[optB88-vdW] chalcopyrite copper aluminum ditelluride, Cr incorporated on the Al sublattice (Cr_Al), 1 in 8: total spin magnetic moment of the cell = 3 μ_B, largest on-site spin moment = 3.723 μ_B
[r²SCAN] Ti4Ru3 in R-3: density = 7.994 g/cm³, mean distance to the closest neighbouring atom = 2.641 Å, lattice parameter along the a axis = 11.57 Å, unit-cell edge length c = 5.317 Å, average distance from Ru to its 8 nearest neighbors = 2.667 Å
[GGA-PBEsol] MgCu2SiSe3Te in Cm: cell volume per atom = 23.0 Å³/atom
[r²SCAN] cobalt carbodiimide in P63/mmc, neutral interstitial H atom (H_i), 32-atom cell: mean density of states in a window of roughly ±0.4 eV centred on EF = 0.180 states/eV per atom, spin polarisation in the vicinity of the Fermi level = -52.59 %, total spin magnetic moment of the cell = 8.995 μ_B, largest on-site spin moment = 2.242 μ_B
[r²SCAN] CdHg2S3 in I-4m2, (100) surface, 6.2 Å film: computed direct band gap = 1.331 eV
[MACE-MPA-0 (machine-learned potential)] RbNa2SbO4(100) slab in I-42m, 11.9 Å film: specific surface energy = 0.46 J m⁻²
[GGA-PBEsol] LaScZn8Ga4 in C2/m: mean density of states in a window of roughly ±0.4 eV centred on EF = 0.310 states/eV per atom, formation energy referenced to the Cmmm phases of ScZn4Ga2 and LaZn4Ga2 = 13.25 meV/atom
[DD-r²SCANH] In4Ga4Se7Te in Pm, neutral interstitial O atom (O_i), 32-atom cell: computed maximum bandgap in the neighbourhood of the Fermi energy = 1.689 eV, computed energy gap between occupied and unoccupied states = 1.689 eV